rev-vdW-DF2//r²SCAN+rVV10 predicts that atomic H adsorbed on α-quartz SiO2(0001) with 9.7 F per nm² (adsorbate loading of 0.70 per nm²) (remark: not checked against measurements) has an electronic adsorption energy ΔE_ads, exothermic negative of -0.06 eV and an adsorption energy per half H2 molecule consumed, free H2 as reference of 2.37 eV.